{"formula": "amorphous multicomponent oxide with In, Ga and Zn cations in a mole ratio of 1:1:2", "case": "O atom (bonded to 2 In and 1 Ga; to 2 In, 1 Ga and 1 Zn without the defect; 3.42 Å from the defect) at interstitial H (charge -1; as a hydroxyl; nearest metals Ga at 2.3 Å, Zn at 2.5 Å, Ga at 2.5 Å, Ga at 2.8 Å and Zn at 3.0 Å)", "xc": "r2SCAN", "remark": "such values missed their lab check; a learned potential made the glass; metals trap two of the electrons, and in HSE06 such forms are almost never as stable as charge +1; includes a lasting rearrangement of the glass", "electric quadrupole coupling constant C_Q of the O-17 nucleus [MHz]": 5.05, "η (EFG)": 0.27}
{"formula": "amorphous gallium zinc oxide with an atomic Ga:Zn ratio of 1:1", "case": "O atom (bonded to 2 Ga and 1 Zn; 2.99 Å from the defect) at an O vacancy holding two H (charge +2; as one H on metal and a hydroxyl; the missing O was bonded to 2 Ga and 1 Zn; nearest metals Ga at 1.7 Å, Ga at 1.9 Å, Zn at 2.3 Å, Zn at 2.7 Å and Ga at 3.4 Å)", "xc": "r2SCAN", "remark": "such values missed their lab check; a learned potential made the glass", "electric quadrupole coupling constant C_Q of the O-17 nucleus [MHz]": 5.94, "η (EFG)": 0.68}
{"formula": "amorphous Ga-Zn oxide (Ga:Zn = 5:1)", "case": "O atom (bonded to 2 Ga and 1 Zn; 2.85 Å from the defect) at an O vacancy (charge +2; the missing O was bonded to 3 Ga; nearest metals Ga at 1.9 Å, Ga at 2.6 Å, Ga at 2.8 Å, Ga at 3.0 Å and Ga at 3.0 Å)", "xc": "HSE06 on r2SCAN geometries", "remark": "such values missed their lab check; a learned potential made the glass; includes a lasting rearrangement of the glass", "electric quadrupole coupling constant C_Q of the O-17 nucleus [MHz]": 5.84}
{"formula": "amorphous multicomponent oxide with In, Ga and Zn cations in a mole ratio of 10:1:1", "case": "O atom (bonded to 3 In and 1 Zn at 2.05 to 2.26 Å), defect-free quenched configuration #7", "xc": "HSE06 on r2SCAN geometries", "remark": "such values missed their lab check; a learned potential made the glass", "electric quadrupole coupling constant C_Q of the O-17 nucleus [MHz]": -1.52}
{"formula": "amorphous multicomponent oxide with In, Ga and Zn cations in a mole ratio of 1:2:1", "case": "O atom (of a hydroxyl; neighbours Ga at 1.87 Å (which has 4 O), Zn at 2.10 Å (5 O); H at 0.985 Å; 0.98 Å from the defect) at interstitial H (charge +1; as a hydroxyl; nearest metals Ga at 2.4 Å, Ga at 2.8 Å, Ga at 2.8 Å, Zn at 2.8 Å and Ga at 2.9 Å)", "xc": "r2SCAN", "remark": "such values missed their lab check; a learned potential made the glass; includes a lasting rearrangement of the glass; the sign means little, as η is near 1", "electric quadrupole coupling constant C_Q of the O-17 nucleus [MHz]": 5.42, "η (EFG)": 0.83}
{"formula": "amorphous indium gallium oxide with an atomic In:Ga ratio of 2:1", "case": "O atom (bonded to 2 In and 1 Ga; to 3 In and 1 Ga without the defect; 1.70 Å from the defect) at interstitial H (charge -1; as a hydroxyl; nearest metals In at 2.6 Å, In at 2.6 Å, In at 2.6 Å, Ga at 2.8 Å and In at 2.9 Å)", "xc": "HSE06 on r2SCAN geometries", "remark": "such values missed their lab check; a learned potential made the glass; it may ionize in a larger cell; metals trap two of the electrons, and in HSE06 such forms are almost never as stable as charge +1", "electric quadrupole coupling constant C_Q of the O-17 nucleus [MHz]": 3.94}
{"formula": "amorphous indium zinc oxide with an atomic In:Zn ratio of 1:3", "case": "O atom (bonded to 1 In and 2 Zn at 1.94 to 2.09 Å), defect-free quenched configuration #7", "xc": "r2SCAN", "remark": "such values missed their lab check; a learned potential made the glass", "electric quadrupole coupling constant C_Q of the O-17 nucleus [MHz]": -4.71, "η (EFG)": 0.57}
{"formula": "amorphous multicomponent oxide with In, Ga and Zn cations in a mole ratio of 3:2:1", "case": "O atom (bonded to 4 In; 3.22 Å from the defect) at an O vacancy holding one H (charge -1; as H on metal; the missing O was bonded to 2 In, 1 Ga and 1 Zn; nearest metals Ga at 2.1 Å, In at 2.1 Å, Zn at 2.5 Å, In at 2.5 Å and In at 3.6 Å)", "xc": "r2SCAN", "remark": "such values missed their lab check; a learned potential made the glass; metals trap two of the electrons, and in HSE06 such forms are almost never as stable as charge +1; includes a lasting rearrangement of the glass", "electric quadrupole coupling constant C_Q of the O-17 nucleus [MHz]": 2.34, "η (EFG)": 0.80}